According to r²SCAN+rVV10, the etch step (*N)SiF3 + HF(g) + HF(g) → *NH + HF(g) + SiF4(g) (HF breaking the last Si-N back bond, with a second HF as the proton's relay; once the site has reacted with 2 HF; the site also has a dative bond) on β-Si<sub>3</sub>N<sub>4</sub>(0001) passivated by 6.0 NH<sub>2</sub> and 6.0 NH per nm² (1.50 nm^2 surface supercell) (remark: the reference surface relaxed to a lower form) has a product-state length of the new N-H bond of 1.01 angstrom.